First-principles data

Calculations on an O atom (bonded to 1 Al at 1.81 Å, 1 Ga at 1.97 Å and 1 In at 2.15 Å; 5.0 Å from the defect's centre; 0.2 Å into the amorphous Al2O3 from the interface) at an O vacancy (charge +2; at the interface) in a stack of Al2O3/cation-terminated In0.5Ga0.5As(001) with r²SCAN ΔSCF on HSE06 geometries (remark: atoms' shifts narrowly missed their lab check; one small model of the interface; the alloy is an ordered stand-in; not converged with the cell's size) yield an O 1s core-electron binding energy shift (ΔCEBE), zeroed at the interior average of the amorphous Al2O3 film without the defect of -0.32 eV. With PW6B95-D3(BJ)//ωB97X-D3(BJ), we obtain for the gas-phase ligand exchange Hf(N(CH3)2)3Cp + AlH3 → HfH(N(CH3)2)3 + AlH2Cp (remark: not checked against measurements) a ΔH of reaction at 298 K of 83.0 kJ/mol. Calculations on F on O's site in amorphous In-Ga-Zn oxide (In:Ga:Zn = 2:3:1) (at an O site originally bonded to Ga at 1.88 Å, Ga at 2.02 Å, Zn at 2.12 Å, In at 2.22 Å) with r²SCAN (remark: a learned potential made the glass; not checked against measurements; one site in one model; includes a lasting rearrangement of the glass) yield a Fermi level, counted upwards from the conduction band minimum, at which the ion takes two electrons and parts into a neutral O vacancy and a distant ion (charge +1) of 0.99 eV. Calculations on a shorted thin-film capacitor of wurtzite-structured Al0.75Y0.25N(0001) with Hf-terminated HfN(111) as top and bottom electrodes (8 cation planes in the film, cation-ordered with zigzag chains of the minority species, lattice mismatch taken up by straining the rock-salt HfN, sharp-interface monodomain model) with RPBE on r²SCAN+rVV10 geometries (remark: the same calculation in r2SCAN+rVV10 missed its lab check; includes any change in the interface's bonding) yield an n-type Schottky barrier for P away from the electrode relative to P toward it of -0.49 eV. With r²SCAN on HSE06 geometries, we obtain for F on C's site next to Mg on Si's site in 4H-SiC (P63mc) (4H polytype, charge 0, spin 1/2, on the hexagonal site of C and the quasi-cubic site of Si, about C1 symmetry, nucleus: Mg with 1 F at 2.06 Å and 3 C at 2.06 to 2.07 Å, part of the defect, 3.26 Å from the atom with the most spin) (remark: this charge is never the stable one) an e²qQ/h for ²⁵Mg of 22.3 MHz and a Voronoi atomic spin population ρ of 0.026 electrons. Calculations on an extra F atom in amorphous W64B20N16 (mean over cells) with r²SCAN (remark: not checked against measurements; a site's energy may be too low, if the glass itself settled; a most stable site has a host atom moved to another place, and a lower one may have been missed; one hop may have a higher saddle; a cell of the glass isn't fully settled; the settled glass's own saddles weren't calculated, which makes the barrier unsure; an unconverged hop may be higher; leaves out a cell with no converged saddle; a learned potential made the glass) yield a ΔE_ZPE for the activation energy of diffusion of 0.01 eV. With r²SCAN, we obtain for a Br dopant on an O site (Br_{O}) in bixbyite indium(III) oxide (net magnetization 1 μB (q = +2), 0 μB (q = +1)) (remark: one charge would lose its carrier to a band; from an extrapolated curve; such barriers missed their lab check, and real ones can be far lower) a Marcus barrier for conduction-band electron capture by the +2 charge state of 0.32 eV. With r²SCAN + Landauer transport, we obtain for the TaN (10-14) twin boundary (WC type) (remark: this method missed its lab check on pure metals' clean boundaries; a lower structure may exist; sensitive to the cell, as the crystal has few channels) an areal resistance of 292 fΩ m², a ⟨R⟩, average electron reflection probability of 87.6 % and a ballistic Landauer conductance per unit area of 0.003001 ×10¹⁵ S/m².